Hf₄GaC₂Se (space group P-6m2), lead at the gallium position, on 1 of 4 sublattice sites
functional: r2SCAN
unit-cell edge length a: 3.365 Å
lattice parameter c: 13.26 Å
mean dopant-site bond length (CN = 6): 3.022 Å
volume change per atom: 1.317 %